Q: What does r2SCAN on HSE06 geometries give for an Ir-on-Al substitution (IrAl) in α-Al2O3 in R-3c, rhombohedral (charge -3, spin 1/2, about C1 symmetry, nucleus: O with 3 Al at 1.80 to 1.87 Å and 1 Ir at 2.25 Å, 2.25 Å from the atom with the most spin) (remark: this charge is never the stable one; the sign means little, as η is near 1)?
A: The quadrupolar coupling constant χ of oxygen-17 is 1.24 MHz.

Q: What does HISS + one-dimensional multiphonon theory with HSE06 coupling give for an Ir-on-Si substitution (IrSi) in 3C-SiC in F-43m, cubic (net spin moment: 0 μB for charge +1, 1 μB for charge 0) (remark: the carrier changes its orbital on the way; from an extrapolated curve; near or past the s-wave limit, so it only shows fast capture; such values missed their lab check badly, and real capture can be far faster)?
A: The σn (direct multiphonon, 300 K, q = +1) is 1.1e-13 cm².

Q: What does rev-vdW-DF2 give for the band of the skeletal bend at C bonded to three Ir and O (mixed with the antisymmetric Ir-C stretch of C bonded to three Ir and O; skeletal bend at Ir bonded to C and 9 Ir; one mode per cell) at the reacting site after the step CoCp(CO)2 → Co(C5H5)(CO)* + CO* on Ir(111) with no preadsorbed species (cell covering 1.0 square nanometres) (remark: such values missed their lab check in r2SCAN+rVV10; the product may have lower forms)?
A: The ν̃_harm is 324 cm-1.

Task: estimate the rev-vdW-DF2//r2SCAN+rVV10 result for the reaction PH2C(CH3)3(g) → PHC(CH3)3* + H* (dissociative adsorption) at the two atoms of one dimer (bare As and bare As) on clean AlAs(001) with a c(4×4)β surface reconstruction (the block's centre dimer, cell area 1.28 nm²) (remark: not checked against measurements; other bonds change too).
Answer: reaction energy ΔE (separated reactants → product) 0.89 eV

Task: estimate the r2SCAN meta-GGA result for an O atom (bonded to 2 In and 1 Ga; 2.75 Å from the defect) at an O vacancy holding one H (charge +1; as H on metal; the missing O was bonded to 2 In and 1 Ga; nearest metals Ga at 1.7 Å, In at 2.2 Å, In at 2.3 Å, In at 3.6 Å and In at 3.7 Å) in amorphous indium gallium oxide with an atomic In:Ga ratio of 1:1 (remark: not checked against measurements; a learned potential made the glass; without the cell's charged background, about 0.2 eV higher per unit of positive charge; with the core hole its sign may differ).
Answer: O 1s binding energy shift in the initial-state approximation, relative to the O mean in the pristine film 0.01 eV and ΔEB(O 1s, initial state) with respect to the same site in the defect-free cell 0.19 eV

Q: What does PW6B95-D3(BJ)//ωB97X-D3(BJ) give for the gas-phase protolysis Nb(OH)F4 + H2O → Nb(OH)2F3 + HF (remark: the same calculation in ωB97M-V missed its lab check on transition metals' reaction enthalpies)?
A: The reaction enthalpy ΔHr (298 K) is 29.8 kJ/mol.

Q: What does r2SCAN+rVV10 give for a polar Pca2_1 ZrO2(001) slab between the Ti faces of two TiN(111) electrodes shorted together (8 cation planes thick, rock-salt TiN strained to fit the film, abrupt single-domain model, polarization counted from cubic fluorite, with 1 O removed for each outermost cation at its top interface, polarized away from the top interface, at the interface that the polarization points away from) (remark: not checked against measurements)?
A: The area-normalised count of contacts from film zirconium to electrode titanium is 25.0 per nm², the smallest interatomic separation between film-side Zr and electrode-side Ti is 3.02 Å and the average Zr(film)–Ti(electrode) bond length is 3.33 Å.

Q: What does r2SCAN ΔSCF on r2SCAN+rVV10 geometries give for an O atom (in Br2HOSn; bonded to H and Sn, and to Ga of the surface) of the adsorbed product of the step O-SnBr3* + H2O → O-SnBr2(OH)* + HBr (earlier: SnBr4 binds at O-H and loses Br as HBr) on amorphous InGaZnO4 with 6.9 OH per nm² (coverage 0.86 per nm²) (remark: its lab check passed, but had no case like this; one small patch, and a learned potential made the glass; the surface is metastable, as it has a lower form; the product may have lower forms)?
A: The binding energy Eb of the oxygen 1s level with respect to the vacuum level of the surface without adsorbates (calibrated to one measured line) is 537.00 eV, the O 1s binding energy shift relative to the substrate peak is 2.45 eV, the O 1s initial-state shift vs. the substrate line is 1.11 eV and the final-state contribution to the O 1s core-level shift relative to the substrate peak is 1.34 eV.